Simulation summary

transition-state theory on HSE06-D3(BJ)//r2SCAN+rVV10 run on (2×1) Si(100) with H on every dimer atom, one each, etch step H2O2(g) → H2O (near the surface, with no covalent bond to it) + O (on its neighbour Si and the site's own Si), with the surface's Si-Si (the named bond) parted (the first reaction of H2O2 near the Si-Si back bond of (*Si)2Si(OH)2; once the site has reacted with 1 H2O), 1.18 nm² slab cell (remark: r2SCAN+rVV10 missed its lab check on barriers; another bond may react more easily) finished: log10 r (r in s⁻¹ per free site) from the gas phase at 1 Torr, 25 °C = -7.8, log10 r (r in s⁻¹ per free site) from the gas phase at 1 Torr, 250 °C = -3.9, log10 r (r in s⁻¹ per free site) from the gas phase at 1 Torr, 600 °C = -1.7, log10 of the rate constant (s⁻¹) from the adsorbed state at 25 °C = -4.9, log10 of the rate constant (s⁻¹) from the adsorbed state at 250 °C = 2.5, log10 of the rate constant (s⁻¹) from the adsorbed state at 600 °C = 6.5
transition-state theory on ωB97M-V//r2SCAN+rVV10 run on silanol-terminated SiO₂(101) in the α-cristobalite structure, α_OH = 4.9 OH/nm² (single silanols only), reaction O-WF5* + Si2H6 → O-WHF4* + SiH2(SiH3)F (ligand swap with a co-reactant; following O-H* + WF6 → O-WF5* + HF; the grafted W is bonded to one O of the surface), in-plane supercell area 1.63 nm² (remark: not checked against measurements) finished: log10 r (r in s⁻¹ per free site), from the gas phase at 1 Torr and 100 °C = -10.2, log10 r (r in s⁻¹ per free site), from the gas phase at 1 Torr and 200 °C = -7.9, log10 r (r in s⁻¹ per free site), from the gas phase at 1 Torr and 300 °C = -6.4, log10 r (r in s⁻¹ per free site), from the gas phase at 1 Torr and 400 °C = -5.3, log10 of the rate constant in s⁻¹ from the adsorbed state at 100 °C = -4.4, log10 of the rate constant in s⁻¹ from the adsorbed state at 200 °C = -1.1
transition-state theory on ωB97M-V//r2SCAN+rVV10 run on H-covered silicon (001) surface with 2×1 periodicity, apart from the reaction site, containing one subsurface Ge atom just under the reaction site, reaction SiH2Cl2(g) → SiH2Cl* + Cl* (dissociative adsorption) at the two atoms of one dimer (bare Si and bare Si), in-plane supercell area 2.36 nm² (remark: r2SCAN+rVV10 missed its lab check on barriers) finished: log10 r (r in s⁻¹ per free site), from the gas phase at 1 Torr and 400 °C = 3.6, log10 r (r in s⁻¹ per free site), from the gas phase at 1 Torr and 600 °C = 3.2, log10 r (r in s⁻¹ per free site), from the gas phase at 1 Torr and 800 °C = 2.9, log10 r (r in s⁻¹ per free site), from the gas phase at 1 Torr and 1000 °C = 2.7, log10 of the rate constant in s⁻¹ from the adsorbed state at 400 °C = 10.9, log10 of the rate constant in s⁻¹ from the adsorbed state at 600 °C = 11.1
transition-state theory on r2SCAN+rVV10 run on (2×1) Ge(100) with one hydrogen atom chemisorbed on each atom of the surface dimers, etch step (*Ge)2(*GeH)GeF + H2O(g) → (*Ge)(*GeH)GeF(OH) + *GeH (H2O breaking the Ge-Ge back bond), A_cell = 1.28 nm² (remark: this method missed its lab check on barriers) finished: log₁₀ of the barrier-crossing rate (s⁻¹ per free site) from the gas phase at 25 °C and 1 Torr = -15.9, log₁₀ of the barrier-crossing rate (s⁻¹ per free site) from the gas phase at 250 °C and 1 Torr = -8.2, log₁₀ of the barrier-crossing rate (s⁻¹ per free site) from the gas phase at 600 °C and 1 Torr = -3.9, log10 of the rate constant in s⁻¹ for reaction from the adsorbed state at 25 °C = -13.7, log10 of the rate constant in s⁻¹ for reaction from the adsorbed state at 250 °C = -3.1, log10 of the rate constant in s⁻¹ for reaction from the adsorbed state at 600 °C = 2.5
transition-state theory on HSE06-D3(BJ)//r2SCAN+rVV10 run on H-precovered 4H-SiC(0001) surface with bilayer steps, bare only where the reaction needs open sites, reaction SiH2Cl2(g) → SiHCl2* + H* (dissociative adsorption) at two neighbouring atoms of a step's edge (bare C and bare C), in-plane supercell area 2.62 nm² (remark: r2SCAN+rVV10 missed its lab check on barriers; a spin crossing wasn't calculated) finished: log10 r (r in s⁻¹ per free site), from the gas phase at 1 Torr and 1100 °C = 3.5, log10 r (r in s⁻¹ per free site), from the gas phase at 1 Torr and 1350 °C = 3.5, log10 r (r in s⁻¹ per free site), from the gas phase at 1 Torr and 1600 °C = 3.5, log10 of the rate constant in s⁻¹ from the adsorbed state at 1100 °C = 12.0, log10 of the rate constant in s⁻¹ from the adsorbed state at 1350 °C = 12.1
transition-state theory on RPBE//r2SCAN+rVV10 run on β-Si₃N₄(0001) with 6.0 × 10^14 cm⁻² NH₂ and 6.0 × 10^14 cm⁻² NH, etch step (*N)2(*NH)SiF + H2O(g) → (*N)(*NH)SiF(OH) + *NH (H2O breaking the Si-N back bond (to *N)), 1.50 nm² slab cell (remark: r2SCAN+rVV10 missed its lab check on barriers; a lower path may exist) finished: log10 r (r in s⁻¹ per free site) from the gas phase at 1 Torr, 25 °C = -46.3, log10 r (r in s⁻¹ per free site) from the gas phase at 1 Torr, 250 °C = -25.7, log10 r (r in s⁻¹ per free site) from the gas phase at 1 Torr, 600 °C = -14.7